Computed values

single gas-phase pair of neutral Li and Ga atoms, lowest electronic state obtained, classical binary collision, repulsive part of the potential only, energy in the centre-of-mass frame
functional: scalar-relativistic LDA
remark: not checked against measurements
momentum transfer cross-section σ_mt at a collision energy of 100 eV: 1.61 Å²
momentum transfer cross-section σ_mt at a collision energy of 300 eV: 0.817 Å²
momentum transfer cross-section σ_mt at a collision energy of 1000 eV: 0.324 Å²
momentum transfer cross-section σ_mt at a collision energy of 3000 eV: 0.124 Å²

2H-moly disulfide, C–C defect pair (C_S–C_S), 2H polytype, at the measured lattice, charge -2, atom: S with 3 Mo at 2.39 to 2.42 Å, 3.2 Å from the defect
functional: r2SCAN ΔSCF
remark: such values missed their lab check, which had only other elements
S 2p BE shift vs. pristine crystal: -0.94 eV
initial-state term of ΔE_B(S 2p) (defective minus perfect crystal): -0.93 eV
final-state contribution to the S 2p core-level shift relative to the perfect crystal: -0.01 eV

amorphous InGaZnO4, Zn atom (neighbours O at 1.92, 2.03 and 2.18 Å; H at 1.67 Å; nearest metal Zn at 3.07 Å; 1.67 Å from the defect) at interstitial H (charge -1; as H on metal; nearest metals Zn at 1.7 Å, Zn at 1.7 Å, In at 2.6 Å, Ga at 3.3 Å and Zn at 3.3 Å)
functional: r2SCAN ΔSCF
remark: not checked against measurements; a learned potential made the glass; usually not the lowest form at this charge; without the cell's charged background, about 0.2 eV higher per unit of positive charge
Zn 2p XPS binding energy shift vs. the mean over Zn atoms in the defect-free film: 0.08 eV

gaseous SbH2Br, name: bromodihydridoantimony
functional: ωB97M-V without VV10//ωB97X-D3(BJ)
remark: not checked against measurements
mean electronic polarisability at zero frequency: 9.85 Å^3

beta-Si3N4 (P63/m), interstitial Ta, charge +2, spin 3/2, about S6 symmetry, nucleus: Si with 4 N at 1.70 to 1.78 Å, 2.85 Å from the atom with the most spin, mean of 6 alike
functional: hybrid DFT (HSE06)
remark: the isotropic part lacks core polarization
²⁹Si principal hyperfine coupling constant (smallest in magnitude): -0.80 MHz
²⁹Si principal hyperfine coupling constant (intermediate in magnitude): -1.13 MHz
largest-magnitude principal component of A(²⁹Si): -2.53 MHz

Cl on O's site in amorphous In-Ga-Zn oxide (In:Ga:Zn = 1:4:1), at an O site originally bonded to Ga at 1.82 Å, Zn at 1.96 Å, In at 2.08 Å
functional: DD-PBE0
remark: a learned potential made the glass; not checked against measurements; one site in one model; includes a lasting rearrangement of the glass
transition level ε(-1/+1) measured down from the CBM: -0.01 eV

W(110) (clean surface), C atom (bonded to H and 2 C) of intact adsorbed RuCp2, surface coverage 0.88 nm⁻²
functional: RPBE ΔSCF on r2SCAN+rVV10 geometries
remark: its lab check passed, but had no case like this; partly dissociated, with a bond stretched by over 18%
C 1s binding energy (referenced to the Fermi level, calibrated to one measured line): 284.23 eV

Al- and F-doped o-HfO2 (Pca2₁), Al on 3.12% of cation sites and F on 1.56% of anion sites, unstressed, one Hf31AlO63F special quasi-random structure, single-domain, long axis labelled 1, positive 3 along the polarization relative to the fluorite parent phase
functional: DFT (r2SCAN)
remark: not checked against measurements
piezoelectric constant e33: -1.32 C/m2
piezoelectric constant e31: -2.14 C/m2
piezoelectric constant e32: -1.54 C/m2
piezoelectric constant e15: -0.40 C/m2
piezoelectric constant e24: 0.58 C/m2

dissociation of adsorbed CHOH to adsorbed HCO and H on Sc/Si-terminated ScSi(010) (unit cell with c < a < b)
functional: r2SCAN+rVV10//rev-vdW-DF2
remark: not checked against measurements; the program warned about an electronic state
reaction energy relative to isolated adsorbed species, without coadsorbate interactions: -1.42 eV

corundum (aluminum(III) oxide), In atom occupying an Al lattice site (In_Al), charge state -2, off-center In, free-carrier scattering neglected, defect concentration 1×10²⁰ cm⁻³
functional: r2SCAN + T-matrix and Boltzmann transport
remark: this method missed its lab check on dopants that give free carriers; the defect's scattering is probably a little low; may not be converged in the phonon mesh
κ_lat perpendicular to c at 300 K: 24.9 W m-1 K-1
lattice contribution to the thermal conductivity in the c direction at 300 K: 25.7 W m-1 K-1

amorphous Al2O3 on amorphous In3GaZn2O8, O atom (bonded to 2 Al at 1.79 to 1.80 Å and 1 Ga at 1.90 Å; 1.3 Å into the amorphous Al2O3 from the interface) in a stack
functional: HSE06 ΔSCF
remark: atoms' shifts narrowly missed their lab check; one small model of the interface; includes this model's interface dipole
O 1s binding energy shift relative to the average inside the amorphous In3GaZn2O8: 1.33 eV

Pd at the Σ13 (320) symmetric tilt grain boundary about [001] in fcc Cu, 1 solute atom per 0.69 nm²
functional: DFT-PBEsol
remark: only its sign in r2SCAN was checked against measurements
change in Griffith work of interfacial separation per solute atom (Rice-Wang, negative if embrittling), solute at the energetically preferred site on either fracture surface: 0.28 eV

CHOH adsorbed on Mo(110) precovered with 8.9 Cl per nm², 1.12 nm² cell
functional: optB88-vdW//rev-vdW-DF2
remark: the same calculation in rev-vdW-DF2 missed its lab check on clean surfaces; an adsorbed state may be short-lived
shift in adsorption energy vs. the clean surface (positive if weaker): 1.32 eV

polar o-Hf0.5Zr0.5O2 with 6.25% of the cations replaced by La and 1.56% of the O sites left vacant as compensation, stress-free boundary conditions, one quasirandom Hf15Zr15La2O63 simulation cell, whole-cell polarization switching that swaps polar and spacer layers
functional: HSE06 on r2SCAN+rVV10 geometries
remark: not checked against measurements
energy barrier to polarisation reversal, ΔE_b: 48.5 meV per formula unit

hydroxylated monoclinic HfO2 (001) surface with 7.6 bridging OH/nm², after uptake of 5.7 HCl/nm², surface unit cell of 1.05 nm²
functional: r2SCAN+rVV10
remark: a rebuilt layer, which a real surface needn't reach
mean Bader charge (added Cl held by hydrogen bonds alone): -0.72 e

AlMe2(OiPr) adsorbed on Si0.5Ge0.5(100), with OH on each dimer's Si and H on its Ge, on alternate sides of the row, intact molecule, surface coverage 0.82 nm^-2
functional: r2SCAN+rVV10
remark: one random arrangement of the alloy; at best metastable, as a reacted form is lower in r2SCAN+rVV10
surface preparation energy (distortion to the adsorption geometry): 2.43 eV
adsorbate contribution to the deformation energy: 1.04 eV
adsorbate-surface interaction energy E_int at the adsorbed geometry: -4.99 eV
change in nonlocal dispersion energy on adsorption: -0.55 eV

H-terminated Si(100)-(2×1) (one H per dimer atom), band of the umbrella of CH3 bonded to C (mixed with the wag of CH2 bonded to C and N; one mode per cell) at the reacting site after the step Si-H* + Hf(NEtMe)4 → Si-NEtMe* + HfH(NEtMe)3, 1.2 nm² supercell
functional: DFT-PBEsol
remark: the product may have lower forms
harmonic vibrational frequency: 1332 1/cm

an adlayer of Me-amd on Ni/Si-terminated NiSi(010) (axes b < a < c), 1.16 nm² cell, Me-amd: N,N'-dimethylacetamidinate
functional: r2SCAN+rVV10//rev-vdW-DF2
remark: not checked against measurements; at best metastable in rev-vdW-DF2; a forced packing, past saturation
adlayer energy of formation normalized per adsorbate, 4.3 adsorbates per nm², reference gases CH4, NH3 and H2: 4.00 eV

the gas-phase reaction WF6 + cyclo[OSiH2OSiH2OSiH2] → W(OSiH2OSiH2OSiH2F)F5, second reactant: a molecular model of a siloxane ring of three Si; surface modeled: silica
functional: PW6B95-D3(BJ)//ωB97X-D3(BJ)
remark: not checked against measurements
Δ_rH(298 K): -77.2 kJ/mol

amorphous mixed oxide of indium, gallium and zinc in the atomic proportions 1:1:2, Ga atom (neighbours O at 1.81, 1.88 and 1.88 Å; H at 1.56 Å; nearest metal Zn at 2.71 Å; 1.56 Å from the defect) at interstitial H (charge -1; as H on metal; nearest metals Ga at 1.6 Å, Zn at 1.9 Å, Zn at 2.3 Å, In at 3.0 Å and Zn at 3.2 Å)
functional: HSE06 on r2SCAN geometries
remark: such values missed their lab check; a learned potential made the glass; usually not the lowest form at this charge; includes a lasting rearrangement of the glass
⁷¹Ga quadrupolar coupling constant C_Q: -17.9 MHz
electric-field-gradient (EFG) asymmetry η: 0.72

Cu(111)/OsSi(110) interface (fcc/CsCl structure), stack given from the bottom up, 18/8 in-plane cell matching, maximum strain 1.5%, parallel close-packed rows
functional: PBEsol+SOC + Landauer transport
remark: the same calculation in r2SCAN missed its lab check on sharp joins of pure metals; an idealized interface
specific resistance: 6.49 fΩ m²
mean electron reflection probability for incidence from the lower Cu: 89.4 %
⟨R⟩ from the top OsSi side: 64.5 %
area-normalised Landauer conductance, G/A: 0.1185 ×10¹⁵ S/m²

Bi single atom on freestanding 1H-MoS2 (monolayer) with a 21.8° tilt grain boundary of 5-7 dislocation cores and S-S bonds, relaxed adsorbed position, 120 atoms per periodic cell of the sheet
functional: r2SCAN+rVV10
remark: the cell has a second, opposite boundary
highest occupied molecular orbital (HOMO) energy with respect to the vacuum on the atom's side of the sheet: -5.18 eV
lowest unoccupied molecular orbital (LUMO) energy with respect to the vacuum on the atom's side of the sheet: -5.12 eV

amorphous mixed oxide of indium, gallium and zinc in the atomic proportions 3:1:2, In atom (bonded to 5 O; 2.99 Å from the defect) at interstitial H (charge -1; as H on metal; nearest metals Ga at 1.8 Å, In at 1.8 Å, Zn at 2.9 Å, In at 3.0 Å and In at 3.3 Å)
functional: DFT (r2SCAN)
remark: not checked against measurements; a learned potential made the glass; usually not the lowest form at this charge; without the cell's charged background, about 0.2 eV higher per unit of positive charge; with the core hole its sign may differ
In 1s BE shift (initial state only) vs. mean In BE of the defect-free film: 0.10 eV
In 1s BE shift (initial state only, same atom, defective minus pristine): -0.19 eV

TiI4 + CH3CH(CH3)OH → Ti(CH3CH(CH3)O)I3 + HI (protonolysis, gas phase)
functional: ωB97M-V//ωB97X-D3(BJ)
remark: this method missed its lab check on transition metals' reaction enthalpies
Δ_rH(298 K): -46.3 kJ/mol
free enthalpy of reaction Δ_rG at 100 °C and 1 bar: -46.4 kJ/mol
free enthalpy of reaction Δ_rG at 200 °C and 1 bar: -46.0 kJ/mol
free enthalpy of reaction Δ_rG at 300 °C and 1 bar: -45.7 kJ/mol
free enthalpy of reaction Δ_rG at 400 °C and 1 bar: -45.4 kJ/mol